Computed values

the 180° (110) wall between ferroelectric domains of Pca21 orthorhombic Zr0.75Hf0.25O2 (with the tetragonal pattern kept and the polar layers in register, cations ordered with one Hf in each 12-atom cell) was studied in r2SCAN+rVV10 (remark: not checked against measurements; the cell's two walls differ), where its γDW equals 314.2 mJ/m², its Eb for whole-wall migration by one step, oxygen staying within its cation tetrahedron equals 52.9 mJ/m² and its critical field for rigid domain-wall motion at 0 K with oxygen remaining in its cation tetrahedron equals 3.2 MV/cm. Within r2SCAN, the Co-doped Σ7(111) twist grain boundary in fcc Cu (most energetically favourable site, 1 impurity atom per 1.16 nm²) is found to have a closest Co-Cu separation at the solute atom of 2.51 Å, a net Bader charge of the Co solute of 0.20 e, a Hirshfeld-partitioned magnetic moment of solute Co of 1.84 Bohr magnetons and a Voronoi volume VV of solute Co of 11.5 Å3. gaseous W(C2H4)(CO)4 (name: tetracarbonyl(ethylene)tungsten) was studied in binary-encounter-Bethe (BEB) theory on Hartree-Fock orbitals with an ωB97M-V threshold (remark: not checked against measurements; Hartree-Fock's electronic state may differ from DFT's), where its maximum total ionisation cross section by electron impact equals 20.4 Å² and its electron kinetic energy at the ionisation cross-section peak (E_peak) equals 84 eV. the elementary step CH3COH* + * → CH3CO* + H* on Rh(111) was studied in r2SCAN+rVV10//rev-vdW-DF2 (remark: the same calculation in rev-vdW-DF2 missed its lab check; the slab's lower magnetic state isn't used), where its barrier height from the adsorbed reactant to the transition state equals 0.50 eV.